ScMn6Al2Ge4 (space group P-6m2), no spin; r²SCAN (remark: doubtful: it includes the strain energy of another functional's geometry); energy relative to the FM-initialized state: 488.3 meV per Mn atom
NiPdZn₁₀ (space group Imm2), uniaxial strain ε = +1.5% along [010]; LDA; electronic density of states near the Fermi level (within about 0.4 eV): 0.283 states/eV per atom
CuAl2-type FeGe₂, uniaxial strain ∥ [100]: +3%, transverse dimensions constant; r²SCAN; mean nearest-neighbour distance: 2.531 angstrom; shortest Fe–neighbor distance in the first coordination shell: 2.454 angstrom; maximum first-shell Fe–neighbour separation r_max: 2.600 angstrom
Co₅Fe₃ (space group Cmmm); PBEsol; minimum optical phonon frequency ω_min at the Γ point (imaginary modes negative): 126.5 1/cm
PdPtBi₂O₈ (space group P2/m); PBEsol+DMFT; computed band gap: 0.00 eV
AuPS₂ (space group Pm); r2SCAN+D3(BJ); conduction-band effective mass: 0.35 m₀
Y₅P (space group R-3m); r2SCAN+D3(BJ)-ATM; electronic density of states near the Fermi level (within about 0.2 eV): 1.218 states/eV per atom
C₁₂H₄I₄Se₂S₄ (space group P-1), under 2 GPa pressure; HSE06; computed band gap: 0.19 eV